Calculated properties

formula	symmetry	case	method	remark	surface energy [J/m²]
LaAu2ZnGa intermetallic	I-4m2, #119	(1 0 0)-oriented surface, 8.6 Å thick	DFT-r2SCAN	-	1.10
barium hafnium arsenide BaHfAs2	R-3m, #166	(11-20)-oriented surface, 10.0 Å thick	mBEEF	doubtful: it includes the strain energy of another functional's geometry	0.73
In4PAs3	Pmn21, #31	(1 1 0)-oriented surface, 8.3 Å thick	DFT-r2SCAN	-	0.79
scandium zirconium sulfide ScZrS	P4/nmm, #129	(1 0 0)-oriented surface, 7.2 Å thick	DFT-r2SCAN	-	1.47